Q: What does DFT-HSE06 give for the Sr₂GaSbP(010) surface (space group P2₁/m) (8.8 Å thick film)?
A: The calculated band gap is 1.21 eV.

Task: estimate the DFT-r2SCAN result for the (0001) surface of D019 Co3Pt (space group P63/mmc) (8.2 Å film).
Answer: calculated band gap 0.00 eV